Calculated properties

hybrid DFT (HSE06) predicts that a vacancy of N next to interstitial H in beta-Si3N4 in P63/m (charge -3, spin 1/2, on the N site with 3 Si at a mean 1.74 Å, about Cs symmetry, nucleus: N with 3 Si at 1.68 to 2.06 Å, 2.06 Å from the atom with the most spin) has an isotropic hyperfine parameter A_iso of ¹⁴N of 38.7 MHz, a dipolar hyperfine coupling T of ¹⁴N (A∥ = A_iso + 2T) of 1.83 MHz, a quadrupolar coupling constant CQ for nitrogen-14 of -2.19 MHz, an asymmetry of the EFG tensor of 0.36, a site spin magnetisation (Voronoi-cell integration) of 0.054 electrons and a s contribution to the site's PAW-sphere spin magnetisation of 0.012 electrons.
r2SCAN on HSE06 geometries predicts that the V_{Ga}-B_{Ga} associate in gallium(III) nitride (GaN) (charge -1, spin 1, about C1 symmetry, nucleus: N with 3 Ga at 1.92 to 1.93 Å, 3.63 Å from the atom with the most spin) (remark: in a test radical the isotropic part was over 25% off the all-electron value) has an isotropic hyperfine parameter A_iso of ¹⁴N of 29.5 MHz and a dipolar hyperfine coupling T of ¹⁴N (A∥ = A_iso + 2T) of 17.9 MHz.
PBEsol on HSE06 geometries gives Ge on Si's site in Si2N2O in Cmc21 (charge -1, spin 1/2, about C1 symmetry, nucleus: N with 2 Si at 1.66 to 1.67 Å and 1 Ge at 1.95 Å, 1.95 Å from the atom with the most spin) (remark: this charge is never the stable one) an isotropic hyperfine parameter A_iso of ¹⁴N of 69.9 MHz, a dipolar hyperfine coupling T of ¹⁴N (A∥ = A_iso + 2T) of 7.60 MHz, a quadrupolar coupling constant CQ for nitrogen-14 of -1.84 MHz and a site spin magnetisation (Voronoi-cell integration) of 0.173 electrons.
hybrid DFT (HSE06) predicts that Si on Al's site in wurtzite AlN in P63mc (charge 0, spin 1/2, about Cs symmetry, nucleus: N with 1 Si at 1.80 Å and 3 Al at 1.90 to 1.94 Å, 1.8 Å from the atom with the most spin, mean of 2 alike) (remark: this charge is never the stable one) has an isotropic hyperfine parameter A_iso of ¹⁴N of 47.8 MHz, a dipolar hyperfine coupling T of ¹⁴N (A∥ = A_iso + 2T) of 2.30 MHz, a quadrupolar coupling constant CQ for nitrogen-14 of 0.92 MHz, an asymmetry of the EFG tensor of 0.40, a site spin magnetisation (Voronoi-cell integration) of 0.073 electrons and a s contribution to the site's PAW-sphere spin magnetisation of 0.015 electrons.